DFT results

| Crystal | Symmetry | Method | Remark | Result |
|---|---|---|---|---|
| Cl6 H2 Ru1 | C2/c, no. 15 | r2SCAN+rVV10 | - | H–Cl nearest-neighbor distance 1.30 Å; Ru–Cl nearest-neighbor distance 2.24 Å |
| C13H16ClN3O2S | P-1, no. 2 | r2SCAN+rVV10 | - | average electron effective mass 11.00 m_0 |
| ordered K1.5Li0.5PuS3 | C2/m, no. 12 | r2SCAN+rVV10 | - | μ0M 0.31 T |
| Cs2KInCl5 | Cmc21 | r2SCAN+rVV10 | - | main component Vzz of the EFG tensor at K -1.66 ×10²¹ V/m²; EFG asymmetry parameter η at the K site 0.85; K quadrupolar coupling magnitude 2.42 MHz; highest zero-field quadrupole resonance frequency of the K nuclei 1.35 MHz; main component Vzz of the EFG tensor at In 3.74 ×10²¹ V/m²; EFG asymmetry parameter η at the In site 0.57 |
| Cu6Zn2Ga | C2/m | r²SCAN | metallic, and in good metals electrons carry most of the heat | Pugh ratio (K/G) 3.64; longitudinal elastic wave velocity (vl) 4.69 km s⁻¹; transverse sound velocity 2.10 km s⁻¹; average acoustic velocity 2.37 km s⁻¹; θ_Debye 307 K; lower limit of lattice thermal conductivity 0.93 W m-1 K-1 |
| Al1 Ga6 Sc1 | P4/mmm, no. 123 | r²SCAN | - | Im ε_inter at ħω = 0.5 eV 156; Im ε_inter at ħω = 0.75 eV 128; Im ε_inter at ħω = 1 eV 105; Im ε_inter at ħω = 1.25 eV 78; Im ε_inter at ħω = 1.5 eV 63; Im ε_inter at ħω = 2 eV 34 |
| F6 W1 Zn1 | R-3, no. 148 | r2SCAN+U | - | main component Vzz of the EFG tensor at Zn -0.69 ×10²¹ V/m²; EFG asymmetry parameter η at the Zn site 0.00; Zn quadrupolar coupling magnitude 2.04 MHz; highest zero-field quadrupole resonance frequency of the Zn nuclei 0.611 MHz; main component Vzz of the EFG tensor at W 32.4 ×10²¹ V/m²; EFG asymmetry parameter η at the W site 0.00 |
| B2 Ir3 Sc1 | P6/mmm, no. 191 | r²SCAN | metallic, and in good metals electrons carry most of the heat | Pugh ratio (K/G) 1.82; longitudinal elastic wave velocity (vl) 5.84 km s⁻¹; transverse sound velocity 3.29 km s⁻¹; average acoustic velocity 3.66 km s⁻¹; θ_Debye 465 K; lower limit of lattice thermal conductivity 1.3 W m-1 K-1 |
| Al13 S21 Tl3 | Cm, no. 8 | r2SCAN shifted to the HSE06 gap | - | lowest photon energy with direct absorption coefficient α_dir ≥ 1 μm⁻¹ 4.27 eV; theoretical excess of the optical onset over the energy gap 0.19 eV; lowest photon energy with direct absorption coefficient α_dir ≥ 10 μm⁻¹ 4.65 eV; α_dir(589 nm) 0.00 per μm; photovoltaic efficiency limit of a 0.5 μm film from direct optical transitions 0.0 % |
| ytterbium oxychloride | R-3m, no. 166 | r2SCAN+rVV10 | - | modulus of elasticity in shear 24.0 GPa; Young modulus 61.1 GPa; Poisson ratio (ν) 0.27; crystallographic density Dx 6.81 g/cm³; bulk modulus B 35.9 GPa; A^U 3.8 |
| Ag2 Se2 Sn1 | C2/c, no. 15 | r2SCAN+rVV10 | - | density of states at the Fermi level with spin-orbit coupling 0.02 per eV per atom |
| Bi1 La2 Rh4 Sn3 | P-4m2, no. 115 | r²SCAN | - | modulus of elasticity in shear 25.5 GPa; Young modulus 71.3 GPa; Poisson ratio (ν) 0.40; crystallographic density Dx 9.35 g/cm³; bulk modulus B 115 GPa; A^U 0.51 |
| ThCr2Si2-type BaRu2As2 | I4/mmm | r²SCAN | - | real dielectric function ε1(633 nm) 2.5; ε2 at 633 nm 14 |
| KVP2O7 | P21/c | r2SCAN+U | - | spin splitting between the valence band edges 1.74 eV; conduction band edge splitting ΔEc between spin channels 1.28 eV |
| C32H37BrO5 | P1, no. 1 | r2SCAN+rVV10 | - | main component Vzz of the EFG tensor at Br 73.6 ×10²¹ V/m²; EFG asymmetry parameter η at the Br site 0.13; Br quadrupolar coupling magnitude 549 MHz; highest zero-field quadrupole resonance frequency of the Br nuclei 275 MHz |
| As2 La4 P1 Te1 | P2/m, no. 10 | r2SCAN+rVV10 | - | K0 71 GPa |